r²SCAN+rVV10 run on BeBiSc3(111) surface (Pm-3m) finished: surface energy = 1.4 J/m²
r²SCAN+rVV10 run on OSe2W(110) surface (Cmme) (remark: perhaps lowered by a distortion) finished: surface energy = 0.3 J/m²
PBE run on Ga2Th(11-20) surface (P6/mmm) finished: surface energy = 1.3 J/m²
r²SCAN+rVV10 run on B4CdMo4(001) surface (P-4m2) finished: surface energy = 0.9 J/m²
r2SCAN run on GePtRh(210) surface (Pnma) finished: surface energy = 1.8 J/m²
PBE run on LaY (P63/mmc), (10-11) surface finished: surface energy = 0.9 J/m²
r²SCAN+rVV10 run on AuBiYb(111) surface (F-43m) finished: surface energy = 1.0 J/m²
r²SCAN+rVV10 run on CsLuTe2(10-11) surface (P-3m1) finished: surface energy = 0.4 J/m²
r²SCAN+rVV10 run on BaIrPt4Th4(010) surface (Cmcm) finished: surface energy = 0.4 J/m²
r2SCAN run on Ta2N (P-31m), (21-31) surface finished: surface energy = 2.8 J/m²
PBE run on KPtSb(11-20) surface (P6_3/mmc) (remark: perhaps lowered by a distortion) finished: surface energy = 0.4 J/m²
r²SCAN+rVV10 run on GaPPt5(001) surface (P4/mmm), alternative termination finished: surface energy = 1.9 J/m²
r2SCAN run on InLa2Pt2(201) surface (P4/mbm) finished: surface energy = 0.9 J/m²
r²SCAN+rVV10 run on Li2PdGa (F-43m), (110) surface finished: surface energy = 1.1 J/m²
r2SCAN run on BaLi2Pd2(001) surface (I4/mmm) finished: surface energy = 0.8 J/m²
r2SCAN run on ReGa4 (Im-3m), (110) surface, another cut finished: surface energy = 1.2 J/m²
PBE run on NiAs-type PtBi (P63/mmc), (10-10) surface finished: surface energy = 0.6 J/m²
r2SCAN run on Al4BaIr2(110) surface (I4/mcm) finished: surface energy = 0.9 J/m²
PBE run on AcThN2 (R-3m), (10-14) surface finished: surface energy = 0.8 J/m²
r²SCAN+rVV10 run on AgAlSe2(01-11) surface (P3m1) finished: surface energy = 0.4 J/m²
r2SCAN run on LaRu3Si2(10-10) surface (P6/mmm) finished: surface energy = 2.2 J/m²
r2SCAN run on cubic perovskite HfS3Sr(211) surface (remark: perhaps lowered by a distortion) finished: surface energy = 0.5 J/m²
PBE run on Cu7Pd(100) surface (Fm-3m) finished: surface energy = 1.5 J/m²
r2SCAN run on Ni2Ga3 (P-3m1), (01-11) surface, no spin finished: surface energy = 1.4 J/m²